Cd3Hg2Se6Zn (P3m1, no. 156); TASK; electron band mass: 0.11 m_e
SiSn (P3m1, no. 156); revTPSS; electron band mass: 0.12 m_e